Calculated properties

Within G0W0 from r²SCAN, Ag4Sn in #166 is found to have a lifetime of electrons at 2 eV by G0W0 of 13.7 fs, an inelastic mean free path of electrons at 2 eV by G0W0 of 16.5 nm, an inelastic mean free path of electrons at 5 eV by G0W0 of 4.0 nm, a lifetime of holes at 2 eV by G0W0 of 11.9 fs and an inelastic mean free path of holes at 2 eV by G0W0 of 13.2 nm.

Hf2Sb3 in #129 (start: r²SCAN) was studied in G0W0 from r²SCAN, where its lifetime of electrons at 2 eV by G0W0 equals 10.0 fs, its inelastic mean free path of electrons at 2 eV by G0W0 equals 3.2 nm, its lifetime of holes at 2 eV by G0W0 equals 9.9 fs, its inelastic mean free path of holes at 2 eV by G0W0 equals 3.5 nm and its inelastic mean free path of electrons at 5 eV by G0W0 equals 0.7 nm.

AsSeY2 in #123 was studied in G0W0 from r²SCAN, where its lifetime of electrons at 2 eV by G0W0 equals 5.8 fs, its inelastic mean free path of electrons at 2 eV by G0W0 equals 3.7 nm, its inelastic mean free path of electrons at 5 eV by G0W0 equals 1.1 nm, its lifetime of holes at 2 eV by G0W0 equals 18.0 fs and its inelastic mean free path of holes at 2 eV by G0W0 equals 8.7 nm.

Within G0W0 from r²SCAN, Po2Te in #164 is found to have a lifetime of electrons at 2 eV by G0W0 of 5.2 fs, an inelastic mean free path of electrons at 2 eV by G0W0 of 6.0 nm, an inelastic mean free path of electrons at 5 eV by G0W0 of 6.3 nm, a lifetime of holes at 2 eV by G0W0 of 6.3 fs and an inelastic mean free path of holes at 2 eV by G0W0 of 9.1 nm.

BiIn2Te in #166 (start: r²SCAN) was studied in G0W0 from r²SCAN, where its lifetime of electrons at 2 eV by G0W0 equals 10.3 fs, its inelastic mean free path of electrons at 2 eV by G0W0 equals 8.7 nm, its lifetime of holes at 2 eV by G0W0 equals 6.2 fs, its inelastic mean free path of holes at 2 eV by G0W0 equals 4.3 nm and its inelastic mean free path of electrons at 5 eV by G0W0 equals 2.7 nm.

Within G0W0 from r²SCAN, Rh4ScZn3 in #166 is found to have a lifetime of electrons at 2 eV by G0W0 of 8.6 fs, an inelastic mean free path of electrons at 2 eV by G0W0 of 4.2 nm, an inelastic mean free path of electrons at 5 eV by G0W0 of 1.8 nm, a lifetime of holes at 2 eV by G0W0 of 3.2 fs and an inelastic mean free path of holes at 2 eV by G0W0 of 0.6 nm.

Within G0W0 from r²SCAN, Sc2NSe in P63/mmc is found to have a lifetime of electrons at 2 eV by G0W0 of 4.0 fs, an inelastic mean free path of electrons at 2 eV by G0W0 of 1.4 nm, an inelastic mean free path of electrons at 5 eV by G0W0 of 0.3 nm, a lifetime of holes at 2 eV by G0W0 of 14.3 fs and an inelastic mean free path of holes at 2 eV by G0W0 of 7.0 nm.

AlB2-type LuB2 in P6/mmm was studied in G0W0 from r²SCAN, where its lifetime of electrons at 2 eV by G0W0 equals 5.5 fs, its inelastic mean free path of electrons at 2 eV by G0W0 equals 5.5 nm, its inelastic mean free path of electrons at 5 eV by G0W0 equals 2.5 nm, its lifetime of holes at 2 eV by G0W0 equals 7.2 fs and its inelastic mean free path of holes at 2 eV by G0W0 equals 3.3 nm.

Within G0W0 from r²SCAN, Au2In3Ga in P-4m2 (start: r²SCAN) is found to have a lifetime of electrons at 2 eV by G0W0 of 15.0 fs, an inelastic mean free path of electrons at 2 eV by G0W0 of 14.5 nm, a lifetime of holes at 2 eV by G0W0 of 8.7 fs, an inelastic mean free path of holes at 2 eV by G0W0 of 9.9 nm and an inelastic mean free path of electrons at 5 eV by G0W0 of 3.5 nm.

Within G0W0 from r²SCAN, AlCu5Zn4 in #83 is found to have a lifetime of electrons at 2 eV by G0W0 of 27.6 fs, an inelastic mean free path of electrons at 2 eV by G0W0 of 26.5 nm, an inelastic mean free path of electrons at 5 eV by G0W0 of 4.9 nm, a lifetime of holes at 2 eV by G0W0 of 16.7 fs and an inelastic mean free path of holes at 2 eV by G0W0 of 11.7 nm.

As2Cu4Mg in #136 (start: r²SCAN) was studied in G0W0 from r²SCAN, where its lifetime of electrons at 2 eV by G0W0 equals 11.7 fs, its inelastic mean free path of electrons at 2 eV by G0W0 equals 7.2 nm, its lifetime of holes at 2 eV by G0W0 equals 9.4 fs, its inelastic mean free path of holes at 2 eV by G0W0 equals 2.9 nm and its inelastic mean free path of electrons at 5 eV by G0W0 equals 2.3 nm.

NiSbTi in #186 (start: r²SCAN) was studied in G0W0 from r²SCAN, where its lifetime of electrons at 2 eV by G0W0 equals 1.8 fs, its inelastic mean free path of electrons at 2 eV by G0W0 equals 0.5 nm, its lifetime of holes at 2 eV by G0W0 equals 7.2 fs, its inelastic mean free path of holes at 2 eV by G0W0 equals 1.1 nm and its inelastic mean free path of electrons at 5 eV by G0W0 equals 0.6 nm.

IrKSr2 in #166 (start: r²SCAN) was studied in G0W0 from r²SCAN, where its lifetime of electrons at 2 eV by G0W0 equals 2.6 fs, its inelastic mean free path of electrons at 2 eV by G0W0 equals 1.0 nm, its lifetime of holes at 2 eV by G0W0 equals 2.2 fs, its inelastic mean free path of holes at 2 eV by G0W0 equals 0.4 nm and its inelastic mean free path of electrons at 5 eV by G0W0 equals 0.2 nm.

Cr2Ta in #227 was studied in G0W0 from r²SCAN, where its lifetime of electrons at 2 eV by G0W0 equals 5.0 fs, its inelastic mean free path of electrons at 2 eV by G0W0 equals 1.2 nm, its inelastic mean free path of electrons at 5 eV by G0W0 equals 0.6 nm, its lifetime of holes at 2 eV by G0W0 equals 7.7 fs and its inelastic mean free path of holes at 2 eV by G0W0 equals 1.2 nm.

Within G0W0 from r²SCAN, B4Y in #127 is found to have a lifetime of electrons at 2 eV by G0W0 of 11.8 fs, an inelastic mean free path of electrons at 2 eV by G0W0 of 10.0 nm, an inelastic mean free path of electrons at 5 eV by G0W0 of 1.2 nm, a lifetime of holes at 2 eV by G0W0 of 17.0 fs and an inelastic mean free path of holes at 2 eV by G0W0 of 5.6 nm.

Within G0W0 from r²SCAN, Te3Y in #11 is found to have a lifetime of electrons at 2 eV by G0W0 of 6.2 fs, an inelastic mean free path of electrons at 2 eV by G0W0 of 5.1 nm, an inelastic mean free path of electrons at 5 eV by G0W0 of 0.6 nm, a lifetime of holes at 2 eV by G0W0 of 1.7 fs and an inelastic mean free path of holes at 2 eV by G0W0 of 0.6 nm.

Within G0W0 from r²SCAN, Pt3Se4 in #166 is found to have a lifetime of electrons at 2 eV by G0W0 of 6.9 fs, an inelastic mean free path of electrons at 2 eV by G0W0 of 2.3 nm, an inelastic mean free path of electrons at 5 eV by G0W0 of 1.2 nm, a lifetime of holes at 2 eV by G0W0 of 7.9 fs and an inelastic mean free path of holes at 2 eV by G0W0 of 2.2 nm.

Within G0W0 from r²SCAN, GaH2Y in #63 is found to have a lifetime of electrons at 2 eV by G0W0 of 18.1 fs, an inelastic mean free path of electrons at 2 eV by G0W0 of 10.2 nm, an inelastic mean free path of electrons at 5 eV by G0W0 of 1.4 nm, a lifetime of holes at 2 eV by G0W0 of 11.1 fs and an inelastic mean free path of holes at 2 eV by G0W0 of 5.6 nm.

Within G0W0 from r²SCAN, Cu2Te in C2/m (start: r²SCAN) is found to have a lifetime of electrons at 2 eV by G0W0 of 6.2 fs, an inelastic mean free path of electrons at 2 eV by G0W0 of 3.0 nm, a lifetime of holes at 2 eV by G0W0 of 6.7 fs, an inelastic mean free path of holes at 2 eV by G0W0 of 1.0 nm and an inelastic mean free path of electrons at 5 eV by G0W0 of 1.6 nm.

CaGa8Sr2 in #71 (start: r²SCAN) was studied in G0W0 from r²SCAN, where its lifetime of electrons at 2 eV by G0W0 equals 9.2 fs, its inelastic mean free path of electrons at 2 eV by G0W0 equals 4.9 nm, its lifetime of holes at 2 eV by G0W0 equals 4.3 fs, its inelastic mean free path of holes at 2 eV by G0W0 equals 2.1 nm and its inelastic mean free path of electrons at 5 eV by G0W0 equals 1.0 nm.

AsSeSn2 in #166 (start: r²SCAN) was studied in G0W0 from r²SCAN, where its lifetime of electrons at 2 eV by G0W0 equals 14.4 fs, its inelastic mean free path of electrons at 2 eV by G0W0 equals 15.1 nm, its lifetime of holes at 2 eV by G0W0 equals 8.4 fs, its inelastic mean free path of holes at 2 eV by G0W0 equals 7.0 nm and its inelastic mean free path of electrons at 5 eV by G0W0 equals 2.2 nm.

Cu3In in #139 was studied in G0W0 from r²SCAN, where its lifetime of electrons at 2 eV by G0W0 equals 20.3 fs, its inelastic mean free path of electrons at 2 eV by G0W0 equals 22.0 nm, its inelastic mean free path of electrons at 5 eV by G0W0 equals 5.0 nm, its lifetime of holes at 2 eV by G0W0 equals 26.4 fs and its inelastic mean free path of holes at 2 eV by G0W0 equals 6.7 nm.

Bi2Te in #164 (start: r²SCAN) was studied in G0W0 from r²SCAN, where its lifetime of electrons at 2 eV by G0W0 equals 14.7 fs, its inelastic mean free path of electrons at 2 eV by G0W0 equals 9.6 nm, its lifetime of holes at 2 eV by G0W0 equals 18.5 fs, its inelastic mean free path of holes at 2 eV by G0W0 equals 11.1 nm and its inelastic mean free path of electrons at 5 eV by G0W0 equals 1.7 nm.

SbSn2 in #141 was studied in G0W0 from r²SCAN, where its lifetime of electrons at 2 eV by G0W0 equals 12.2 fs, its inelastic mean free path of electrons at 2 eV by G0W0 equals 13.9 nm, its inelastic mean free path of electrons at 5 eV by G0W0 equals 2.6 nm, its lifetime of holes at 2 eV by G0W0 equals 9.5 fs and its inelastic mean free path of holes at 2 eV by G0W0 equals 9.3 nm.